A complex of C incorporated on the N sublattice and P incorporated on the Si sublattice in beta-Si3N4 (charge -1, spin 1/2, on the N site with 3 Si at a mean 1.74 Å, about Cs symmetry, nucleus: Si with 4 N at 1.68 to 1.74 Å, 3.0 Å from the atom with the most spin, mean of 2 alike) was studied in DD-PBE0 on HSE06 geometries (remark: this charge is never the stable one; the isotropic part lacks core polarization), where its isotropic ²⁹Si hyperfine coupling a equals -89.8 MHz and its axial ²⁹Si hyperfine coupling b (A∥ = a + 2b) equals -6.40 MHz.
Within r²SCAN-D4//ωB97X-D3(BJ), RuF5 + Si2H6 → Ru(SiH3)F4 + SiH3F (silylation, gas phase) (remark: not checked against measurements; spin-contaminated; a species has a lower, rearranged form; a species is a high-lying doublet, not what would really form) is found to have a reaction enthalpy at 298 K of -193.2 kJ/mol.
Within HSE06 on r²SCAN geometries, an O atom (bonded to 2 Ga and 1 Zn at 1.86 to 2.01 Å) (the lower in coupling of 2 such) in a-In–Ga–Zn–O with cation ratio In:Ga:Zn = 2:2:1 (undefected host, quenched structure no. 1) (remark: such values missed their lab check; a learned potential made the glass) is found to have a quadrupole coupling C_Q of ¹⁷O of 5.52 MHz.
one N atom replacing one O atom in amorphous In-Ga-Zn oxide (In:Ga:Zn atomic ratio 2:1:2) (EF at the CBM, chemical potentials referenced to ½N2 and ½O2) was studied in r2SCAN (remark: a learned potential made the glass; not checked against measurements, and a related check on crystals missed), where its standard deviation over sites of the formation energy (charge +1) equals 0.42 eV and its standard deviation over sites of the formation energy (charge -1) equals 0.25 eV.
Within HSE06 on r²SCAN geometries, an O atom (bonded to 2 In and 1 Ga at 1.86 to 2.19 Å) in low-density a-InGaZnO4 (ρ = 5.24 g/cm³) (undefected host, quenched structure no. 8) (remark: such values missed their lab check; a learned potential made the glass) is found to have a quadrupole coupling C_Q of ¹⁷O of 4.25 MHz.
Within r2SCAN, interstitial O (O_i) diffusion in TiAl3 (space group I4/mmm) (at the top of the highest barrier on the 3D diffusion pathway, 2 Al neighboring O) (remark: rough, from a coarse k-mesh) is found to have a relaxation volume of 8.1 Å³.
Sn incorporated on the Ta sublattice in ferroelectric LiTaO3 (under the most favourable growth conditions for the dopant, Δμ_Sn = -3.41 eV and Δμ_Ta = -8.51 eV relative to the elemental phases) was studied in r²SCAN with HSE06 band edges (remark: not checked against measurements), where its formation energy with Fermi level at valence band top (charge +3) equals -0.46 eV, its formation energy with Fermi level at valence band top (charge +2) equals 0.66 eV, its formation energy with Fermi level at valence band top (charge +1) equals 1.67 eV, its formation energy with Fermi level at valence band top (charge -1) equals 3.06 eV and its formation energy with Fermi level in mid gap equals 0.34 eV.
Within ωB97M-V/SMD//B3LYP-D4, the aqueous cleavage of the Si-C bond of Si(OH)3-CH2OH (a cluster model of a low-k film, as made or after a plasma) by water (3 further explicit waters, in pure water, associative path) (remark: this method missed its lab check) is found to have a gas-phase electronic part of the Gibbs energy barrier at 25 °C of 98.1 kJ/mol, a continuum solvation part of the Gibbs energy barrier at 25 °C of 14.0 kJ/mol, a zero-point part of the Gibbs energy barrier at 25 °C of 8.9 kJ/mol, a thermal enthalpy part of the Gibbs energy barrier at 25 °C of -4.4 kJ/mol and an entropic (-TΔS) part of the Gibbs energy barrier at 25 °C of 52.5 kJ/mol.
the surface reaction CpH_ads → Cp_ads + H_ads on CoSi2(111) with Si termination was studied in r²SCAN+rVV10//rev-vdW-DF2 (remark: not checked against measurements), where its reaction energy (each species adsorbed separately) equals 0.03 eV.
Within CCSD(T)//ωB97X-D3(BJ), the process e⁻ + Ta(SH) → Ta⁻ + SH (DEA, gas phase) (remark: not checked against measurements; a ground state's spin is unsure; an atom's spin-orbit lowering may be too small) is found to have a thermochemical threshold energy at 0 K of 3.25 eV.
the product-side complex on the gas-phase ligand-exchange pathway from WF6 + Zn(C2H5)2 to W(C2H5)F5 + Zn(C2H5)F (2S+1 = 1) was studied in ωB97X-D3(BJ), where its entropy at 298 K and 1 bar relative to the separated reactants equals -165.5 J/(mol K), its F-Zn distance (shorter additional bond between the two reactants) equals 2.05 Å, its F-Zn Mayer bond order (shorter additional bond between the two reactants) equals 0.30, its F-Zn distance (longer additional bond between the two reactants) equals 2.26 Å, its F-Zn Mayer bond order (longer additional bond between the two reactants) equals 0.17 and its total Hirshfeld charge on the first reactant's atoms equals -0.32 e.
Within vdW-DF2, N2H4 on unpassivated, bare W(110) (adsorbed as the whole molecule, 0.88 per square nanometre) (remark: the same calculation in r2SCAN+rVV10 missed its lab check) is found to have an adsorption energy (negative if bound) of -1.29 eV.